Calculated properties

Formula; Symmetry; System; Method; Remark; Result
trigonal SrNb₂O₆; #162; -; MACE-MPA-0 (machine-learned potential); -; bulk modulus K 95 GPa
ScHfMo4; F-43m; neutral Hf-on-Sc antisite, 24-atom cell; GGA-PBEsol; -; electronic density of states near the Fermi level (within about 0.4 eV) 0.734 states/eV per atom
tetragonal CaRh₂Ge₂ (100) surface; #139; 4.1 Å thick film; r²SCAN; -; work function φ 4.3 eV
TiPt2; Immm; (010) surface, 5.7 Å film; MEAM (force field); -; surface energy σ 3.0 J/m2
CrCo7; Fm-3m; neutral Cr vacancy, 32-atom cell, Cr-rich; GGA-PBEsol; doubtful; formation energy 1.8 eV
ZrNbO4; C2/m; neutral Zr-on-Nb antisite, 36-atom cell, from the pure elements; r²SCAN+D3(BJ)-ATM+SOC; doubtful: it includes the strain energy of another functional's geometry; formation energy -2.5 eV
monoclinic Zr₄Pt₄SnGeSi₂; #6; -; r²SCAN; -; "aggregate shear-wave velocity V_S 2.657 km s⁻¹; Debye characteristic temperature from elastic data 327.1 K"
SnGe3Se3Te; Cm; (010) surface, 8.1 Å film; HSE; -; calculated minimum direct band gap 1.520 eV